First-principles data

| Crystal | Case | Theory | Remark | Result |
|---|---|---|---|---|
| H–N bond cleavage in adsorbed NH on Mo(111), leaving H* and N* | - | harmonic transition-state theory on optB88-vdW//rev-vdW-DF2 | the same calculation in rev-vdW-DF2 missed its lab check on barriers | decadic logarithm of the forward rate coefficient in s⁻¹ at 200 °C 6.0; decadic logarithm of the forward rate coefficient in s⁻¹ at 300 °C 7.3; decadic logarithm of the forward rate coefficient in s⁻¹ at 400 °C 8.2; log10 of the reverse rate constant in s⁻¹ at 300 °C, per site at unit coverages 2.8 |
| reaction W((CH3)3CN)2* + O* → W(CH3C(CH2)(CH3)N)((CH3)3CN)* + OH* on W(110) | - | harmonic transition-state theory on rev-vdW-DF2 | this method missed its lab check on barriers | log10 of the forward rate coefficient in s⁻¹ per surface site at 200 °C, for unit coverages of the reactants -2.7; log10 of the forward rate coefficient in s⁻¹ per surface site at 300 °C, for unit coverages of the reactants -0.2; log10 of the forward rate coefficient in s⁻¹ per surface site at 400 °C, for unit coverages of the reactants 1.5 |
| splitting of chemisorbed Nb(CH<sub>3</sub>) into adsorbed Nb(CH<sub>2</sub>) and a hydrogen adatom on Si-terminated NbSi<sub>2</sub>(10-12) | - | harmonic transition-state theory on r²SCAN+rVV10//rev-vdW-DF2 | the same calculation in rev-vdW-DF2 missed its lab check on barriers; the barrier may be too low, as DFT didn't follow the whole path | decadic logarithm of the forward rate coefficient in s⁻¹ at 200 °C -0.7; decadic logarithm of the forward rate coefficient in s⁻¹ at 300 °C 1.4; decadic logarithm of the forward rate coefficient in s⁻¹ at 400 °C 2.9; log10 of the reverse rate constant in s⁻¹ at 300 °C, per site at unit coverages 1.3 |
| surface step cyclo[CH(SiI<sub>3</sub>)CHCHCHCH]* → (Cp)* + SiI<sub>3</sub>* on the Ru/Si-terminated CsCl-type RuSi(110) surface | - | harmonic transition-state theory on rev-vdW-DF2 | this method missed its lab check on barriers | decadic logarithm of the forward rate coefficient in s⁻¹ at 200 °C 6.9; decadic logarithm of the forward rate coefficient in s⁻¹ at 300 °C 8.1; decadic logarithm of the forward rate coefficient in s⁻¹ at 400 °C 9.0; log10 of the reverse rate constant in s⁻¹ at 300 °C, per site at unit coverages -6.0; log10 of the reactive uptake coefficient per gas-surface collision at T = 300 °C 0.0 |
| splitting of chemisorbed CH<sub>3</sub>NH into adsorbed CH<sub>3</sub>N and a hydrogen adatom on Al-terminated RuAl(100) | - | harmonic transition-state theory on RPBE//rev-vdW-DF2 | - | decadic logarithm of the forward rate coefficient in s⁻¹ at 200 °C 0.3; decadic logarithm of the forward rate coefficient in s⁻¹ at 300 °C 2.7; decadic logarithm of the forward rate coefficient in s⁻¹ at 400 °C 4.4; log10 of the reverse rate constant in s⁻¹ at 300 °C, per site at unit coverages 7.8 |
| SiH* → H* + Si* on Ni/Si-terminated NiSi(111) | - | harmonic transition-state theory on rev-vdW-DF2 | this method missed its lab check on barriers | decadic logarithm of the forward rate coefficient in s⁻¹ at 200 °C 7.5; decadic logarithm of the forward rate coefficient in s⁻¹ at 300 °C 8.5; decadic logarithm of the forward rate coefficient in s⁻¹ at 400 °C 9.2; log10 of the reverse rate constant in s⁻¹ at 300 °C, per site at unit coverages 6.0 |
| bond-breaking step that turns adsorbed Al(C<sub>2</sub>H<sub>5</sub>)F into adsorbed Al(C<sub>2</sub>H<sub>5</sub>) plus fluorine adatom on Al/Rh-terminated RhAl(110) | - | harmonic transition-state theory on rev-vdW-DF2 | this method missed its lab check on barriers | decadic logarithm of the forward rate coefficient in s⁻¹ at 200 °C 4.9; decadic logarithm of the forward rate coefficient in s⁻¹ at 300 °C 6.3; decadic logarithm of the forward rate coefficient in s⁻¹ at 400 °C 7.3; log10 of the reverse rate constant in s⁻¹ at 300 °C, per site at unit coverages 11.7 |
| CO<sub>2</sub>* → CO* + O* on Rh(111) at a CO precoverage of 9.9 nm⁻² | simulation cell of 1.01 nm² in the surface plane | harmonic transition-state theory on optB88-vdW//rev-vdW-DF2 | the same calculation in rev-vdW-DF2 missed its lab check on clean surfaces' barriers; the barrier may be too high, as the path starts above the reactants' lowest state | decadic logarithm of the forward rate coefficient in s⁻¹ at 200 °C -3.2; decadic logarithm of the forward rate coefficient in s⁻¹ at 300 °C -0.7; decadic logarithm of the forward rate coefficient in s⁻¹ at 400 °C 1.0; log10 of the reverse rate constant in s⁻¹ at 300 °C, per site at unit coverages 3.2; base-10 logarithm of the reaction probability per incident gas molecule at 300 °C, if not blocked by the layer -12.5 |
| ligand-dissociation step Ru(cyclo[C(CH<sub>2</sub>CH<sub>3</sub>)CCHCHCH])* ⟶ Ru* + cyclo[C(CH<sub>2</sub>CH<sub>3</sub>)CCHCHCH]* at the Ru(10-15) surface | - | harmonic transition-state theory on optB88-vdW//rev-vdW-DF2 | the same calculation in rev-vdW-DF2 missed its lab check on barriers; no saddle, and the path may rise further | decadic logarithm of the forward rate coefficient in s⁻¹ at 200 °C 5.8; decadic logarithm of the forward rate coefficient in s⁻¹ at 300 °C 7.1; decadic logarithm of the forward rate coefficient in s⁻¹ at 400 °C 8.0; log10 of the reverse rate constant in s⁻¹ at 300 °C, per site at unit coverages 7.6 |
| Mo(OH)Cl<sub>4</sub>_ads → MoCl<sub>4</sub>_ads + OH_ads on Mo<sub>2</sub>N(001) (β phase, Mo/N surface termination) | - | harmonic transition-state theory on RPBE//rev-vdW-DF2 | - | decadic logarithm of the forward rate coefficient in s⁻¹ at 200 °C 3.3; decadic logarithm of the forward rate coefficient in s⁻¹ at 300 °C 5.0; decadic logarithm of the forward rate coefficient in s⁻¹ at 400 °C 6.2; log10 of the reverse rate constant in s⁻¹ at 300 °C, per site at unit coverages 3.5 |
| the reaction Ni(dmap)* + H* → Ni* + Hdmap* on Al/Ni-terminated NiAl(110) | Hdmap: 1-dimethylamino-2-propanol, dmap: 1-dimethylamino-2-propoxide | harmonic transition-state theory on rev-vdW-DF2 | this method missed its lab check on barriers | log10 of the forward rate coefficient in s⁻¹ per surface site at 200 °C, for unit coverages of the reactants -4.3; log10 of the forward rate coefficient in s⁻¹ per surface site at 300 °C, for unit coverages of the reactants -1.3; log10 of the forward rate coefficient in s⁻¹ per surface site at 400 °C, for unit coverages of the reactants 0.9; log10 of the reverse rate constant in s⁻¹ at 300 °C, per site at unit coverages 9.6 |
| splitting of chemisorbed TaI<sub>3</sub> into adsorbed TaI<sub>2</sub> and an iodine adatom on Si-terminated TaSi<sub>2</sub>(10-12) | - | harmonic transition-state theory on optB88-vdW//rev-vdW-DF2 | the same calculation in rev-vdW-DF2 missed its lab check on barriers; the surface itself rearranges | decadic logarithm of the forward rate coefficient in s⁻¹ at 200 °C 10.7; decadic logarithm of the forward rate coefficient in s⁻¹ at 300 °C 11.0; decadic logarithm of the forward rate coefficient in s⁻¹ at 400 °C 11.3; log10 of the reverse rate constant in s⁻¹ at 300 °C, per site at unit coverages 10.2 |